Computed values

With RPBE, we obtain for a single Si adatom on bare TiC(100) (remark: not checked against measurements) an adsorption energy relative to the free atom (negative = bound) of -3.439 eV.
Calculations on the reaction Ru(tmm)(CO)3* → Ru(tmm)(CO)2* + CO* on Ru(10-15) precovered with 11.8 H per nm² (1.69 nm² cell, tmm: trimethylenemethane) with optB88-vdW//rev-vdW-DF2 (remark: the same calculation in rev-vdW-DF2 missed its lab check on clean surfaces' barriers; the clean surface's value is doubtful; the top lies below the separated reactants or products) yield a coverage-induced shift of the transition-state energy from its clean-surface value, both relative to the gas phase of 1.32 eV.
Calculations on an O vacancy with 2 of its neighboring O swapped for 2 N, near the a-HfO₂/a-SiO₂ interface (0.3 Å deep in a-HfO₂, measured from interface 1) with HISS (remark: one site in one model; a metastable level in HSE06; includes a wider rearrangement of the stack; the same calculation in HSE06 missed its lab check) yield a trap energy ET − EV for the +1/0 transition, with respect to the a-HfO₂ valence band of 1.98 eV, a trap energy ET − EV for the 0/-1 transition, with respect to the a-HfO₂ valence band of 5.95 eV and a trap energy ET − EV for the -1/-2 transition, with respect to the a-HfO₂ valence band of 4.81 eV.
With RPBE, we obtain for TiAl (titanium aluminide) (P4/mmm) (L1₀ structure, shear on the (111) plane in the [112̄] direction, all other stress components relaxed) (remark: not checked against measurements; in r2SCAN an instability sets in before the peak) an engineering shear strain at peak shear stress of 21 %.
Calculations on the etch step (*O)2Si(OH)2 + HF(g) → (*O)2SiF(OH) + H2O(g) (HF replacing OH) on amorphous SiO₂ with an OH coverage of 4.1 nm⁻² (initial Si site coordination: 4 O at 1.60/1.63/1.64/1.64 Å, A_cell = 1.45 nm²) with ωB97M-V//r²SCAN+rVV10 with a CCSD(T) cluster correction (remark: r2SCAN+rVV10 missed its lab check on barriers; one patch of a glass that a learned potential made; one site of one small amorphous model; the surface is metastable, as it has a lower form) yield a forward activation barrier starting from the adsorbed reactant of 1.17 eV.
Calculations on an Au–Li defect pair (Au_Si–Liᵢ) in Si (silicon) (charge +1, spin 3/2, about C3v symmetry, nucleus: Si with 4 Si at 2.34 to 2.35 Å, 6.08 Å from the atom with the most spin, mean of 3 alike) with HSE06 (remark: the ground state is unsure) yield an atomic spin population (Voronoi partitioning) of 0.031 electrons, an atomic s spin population ρs (PAW sphere) of 0.002 electrons, a p-projected spin magnetization within the atom's PAW sphere of 0.013 electrons and a Nd↑ − Nd↓ in the atom's PAW sphere of 0.001 electrons.
With r²SCAN+rVV10, we obtain for rutile TiO2 with 4 Zn for Ti and 8 Ta for Ti in 12 formula units (lowest arrangement found, stress-free, space group P42/mnm, the ideal rutile cell's axes a ≤ b) (remark: this method missed its lab check; its force constants are noisier than usual; undoped rutile TiO2 comes out much too soft) a soft-mode wavenumber along a of 158 cm-1, a b-axis soft-mode frequency of 158 cm-1, an ω_soft (E ∥ c) of 282 cm-1, a fractional soft-mode contribution to ε_ion along a of 0.23, a b-axis soft-mode contribution normalized to the b-axis ionic dielectric constant of 0.23 and a Δε_soft/ε_ion along c of 0.89.
Calculations on the etch step *GaF3 + HCl(g) → *GaF3-Cl + H (on 1 O), where Cl is shared with Ga (HCl splitting its H-Cl bond) on fluorinated β-Ga2O3(010), with 2.9 terminal F and 8.7 bridging F per nm² (1.37 nm² cell) with RPBE//r²SCAN+rVV10 (remark: not checked against measurements; the surface is metastable, as it has a lower form) yield an E(TS) − E(adsorbed reactants) of 1.41 eV and a relative TS energy (separated reactants = 0) of 1.39 eV.
Calculations on an In atom (bonded to 6 O at 2.12 to 2.47 Å; bonded to the added O; 0.5 Å into the amorphous InGaZn4O7 from the interface) at interstitial O (charge -2; 0.3 Å into the amorphous Al2O3 from the interface) in a stack of amorphous Al2O3 on amorphous InGaZn4O7 with PBEsol ΔSCF on HSE06 geometries (remark: atoms' shifts narrowly missed their lab check; one small model of the interface; includes a wider rearrangement of the stack; atoms move off their sites) yield a change in the same atom's In 3d binding energy on introducing the defect of -0.23 eV, an initial-state component of the In 3d CLS vs. the same atom in the defect-free cell of -0.26 eV and an In 3d ΔBE, final-state part (with defect minus without, same atom) of 0.03 eV.
Calculations on CH₄ adsorbed on (111)-oriented, Ni/Si-terminated NiSi after prior adsorption of 5.2 CH₃ per nm² (1.16 nm² surface supercell) with rev-vdW-DF2 yield an adsorbate C–H bond length of 1.10 Å.
With PBEsol on r²SCAN geometries, we obtain for interstitial Mn (Mnᵢ) diffusion in Ti₂AlN (P6₃/mmc) a m_Mn, lowest-energy state of 1.26 μ_B.
Calculations on the dissociation of adsorbed SiH(CH₃)₃ into adsorbed Si(CH₃)₃ and H on Ni(111) with harmonic transition-state theory on optB88-vdW//rev-vdW-DF2 (remark: the same calculation in rev-vdW-DF2 missed its lab check on barriers; the path may rise further; it probably has a faster way to split; only an estimate, as no saddle converged) yield a log10 of the rate constant of the forward reaction in s⁻¹ at 200 °C of 8.6, a log10 of the rate constant of the forward reaction in s⁻¹ at 300 °C of 9.2, a log10 of the rate constant of the forward reaction in s⁻¹ at 400 °C of 9.5, a log10 kb (s⁻¹ per site, unit coverages) at 300 °C of 2.0 and a log10 of the probability of reaction per surface impingement from the gas at 300 °C of -1.5.
Calculations on an ordered monolayer of the sulfonic acid C4H10O3S (R-SO3H → RSO3* + H*, R = butyl, H* on a surface anion) on bare wurtzite ZnO(10-10) (2.39 molecules per nm², 2 per cell) with rev-vdW-DF2 (remark: this kind of calculation missed its lab check; such tilts were far too large) yield an average angle between the molecular tails and the surface normal of 75 degrees.
With PBEsol on HSE06 geometries, we obtain for an O vacancy with 2 N in place of 2 O beside it (charge +3; spin moment 1 μB; 0.5 Å into the amorphous Al2O3 from the interface; nearest its centre are N at 0.7 Å, N at 1.1 Å and Al at 2.0 Å) in a stack of all-amorphous Al₂O₃-on-InGaZnO₄ stack (remark: atoms' shifts narrowly missed their lab check; one small model of the interface; includes a wider rearrangement of the stack; an unsure alignment; atoms move off their sites) a defect-induced initial-state O 1s CLS of a single atom at 2.9 Å from the centre of the defect of 0.44 eV, a defect-induced initial-state Al 2p CLS of a single atom at 2.9 Å from the centre of the defect of 0.65 eV, a defect-induced initial-state Al 2p CLS of a single atom at 3.0 Å from the centre of the defect of 0.32 eV, a defect-induced initial-state O 1s CLS of a single atom at 3.1 Å from the centre of the defect of 0.18 eV, an initial-state O 1s BE shift due to the defect for the atom with the lower of 2 distinct values 3.2 Å from its center of 0.61 eV and an initial-state O 1s core-level shift (CLS) in binding energy due to the defect for a single atom at 3.2 Å from its centre (higher in value of 2 inequivalent sites there) of 0.68 eV.
Calculations on a Mg–Mg defect pair (Mg_Al–Mg_Al) in AlN (aluminum nitride) (most stable geometry for each charge state) with HSE06 (remark: not checked against measurements) yield a relaxation volume in charge state 0 of 10.5 Å^3, a strain derivative of the formation energy in charge state 0 under tensile biaxial strain in the (001) plane of -354 meV/%, a dE_f/dε for uniaxial stress ∥ [100] (ε > 0 in tension, q = 0, min. over orientations) of -130 meV/% and a strain derivative of the defect formation energy for uniaxial stress along [100] (tensile strain positive), charge state 0, maximum over defect orientations of -123 meV/%.
Calculations on an O atom (bonded to 1 In, 2 Ga and 1 Zn; 2.73 Å from the defect) at an O vacancy holding two H (charge +2; as one H on metal and a hydroxyl; the missing O was bonded to 1 In and 2 Ga; nearest metals Ga at 1.9 Å, In at 1.9 Å, Ga at 3.1 Å, Ga at 3.2 Å and Ga at 3.6 Å) in amorphous In-Ga-Zn-O (In:Ga:Zn = 2:3:1) with HSE06 on r²SCAN geometries (remark: such values missed their lab check; a learned potential made the glass; includes a lasting rearrangement of the glass) yield a ¹⁷O quadrupole coupling constant (C_Q) of 2.72 MHz.
With PBEsol, we obtain for Zn in an interstitial position (Znᵢ) in GaN (gallium nitride) (zero net charge) a minimum principal value of the onsite force-constant tensor Φii of the zinc atom of 10.3 eV/Å², an on-site IFC of Zn (intermediate axis) of 11.1 eV/Å² and an on-site spring constant k_max of zinc in the direction of greatest stiffness of 20.0 eV/Å².
Calculations on W replacing Ga (W_Ga) in GaP (gallium phosphide) (charge +1, spin 1, about Td symmetry, nucleus: P with 4 Ga at 2.35 to 2.37 Å, 4.54 Å from the atom with the most spin, mean of 12 alike) with r²SCAN on HSE06 geometries (remark: the isotropic part lacks core polarization) yield an isotropic ³¹P hyperfine coupling constant of 1.95 MHz and a b(³¹P) (A∥ = a + 2b) of -0.51 MHz.
With rev-vdW-DF2//r²SCAN+rVV10, we obtain for the reaction N(g) → N(surface) on N/Rh(100) with 13.9 N atoms nm⁻² adsorbed on the originally clean surface (surface unit cell of 1.15 nm²) (remark: r2SCAN+rVV10 missed its lab check; a rebuilt layer, which a real surface needn't reach; r2SCAN+rVV10's magnetism here may be an artefact) a ΔEr averaged over coverage from 0 to this value of -5.01 eV.
With HSE06, we obtain for a Ca–Ga defect pair (Ca_Al–Ga_Al) in alpha-alumina (charge 0, spin 1/2, about C1 symmetry, nucleus: Ca with 6 O at 2.08 to 2.32 Å, part of the defect, 4.13 Å from the atom with the most spin) (remark: the isotropic part lacks core polarization) an A_iso(⁴³Ca) of -8.68 MHz and an anisotropic ⁴³Ca hyperfine constant b (A∥ = a + 2b) of -2.98 MHz.
Calculations on the Si–Cl bond-breaking reaction of Si(SiH₃)₃–Cl, a cluster model for Si following halogen-based etching, with OH⁻(aq) (no further explicit waters, etchant at 1 mol/L, direct path with no adduct) with PBE0-D3(BJ)/SMD//B3LYP-D4 (remark: this method missed its lab check; with so few waters the separated reactants lie too high, so the etchant seems too reactive) yield a G(reactant complex) − G(separated reactants) at 25 °C of 19.2 kJ mol⁻¹ and a free energy of the product complex with respect to the isolated reactants at 25 °C of -123.5 kJ mol⁻¹.
With r2SCAN, we obtain for an As vacancy in the interfacial region between HfO₂ and the Ga-terminated GaAs(001) substrate (7.6 Å into the GaAs from interface 1, the upper cation-terminated (001) face of GaAs against HfO2, at a site bonded to 4 Ga, Fermi level at the VBM of GaAs, against grey As) (remark: one site in one model; not checked against measurements) a formation energy of the defect with charge q = +3 of 4.00 eV, a formation energy of the defect with charge q = +2 of 3.75 eV, a formation energy of the defect with charge q = +1 of 3.14 eV, a formation energy of the defect with charge q = 0 of 3.55 eV and a formation energy of the defect with charge q = -1 of 3.90 eV.
With HSE06, we obtain for interstitial H near the interface of SiO2 on GaN(1-100) (0.1 Å into the amorphous SiO2 from interface 1, bonded to 1 N at charge +1, bonded to 1 N at charge -1) (remark: one site in one model; its depth differs with its charge) a net magnetic moment (spin only) in charge state +1 of 0.00 μ_B, a minimum bond length at the H atom (H–N bond), charge state +1 of 1.013 Å and a net atomic charge on the H atom from IAO population analysis, charge state +1 of 0.27 e.
With r²SCAN + transition-state theory with a kT/h prefactor, we obtain for a Si dangling bond (backed by three Si) near the interface of HfO2 on Si(001) (0.7 Å into the Si from interface 2, the lower (001) face of Si against HfO2, total charge 0, reaction: Si-H + NH3 → Si-NH2 + H2) (remark: one path at one site in one model; an end point may not be fully relaxed; more than one step, with one saddle converged; not checked against measurements) an order of magnitude, log10(k/s⁻¹), of the forward rate with zero-point vibrational energy correction at 125 °C of -0.7 and an order of magnitude, log10(k/s⁻¹), of the forward rate with zero-point vibrational energy correction at 400 °C of 5.1.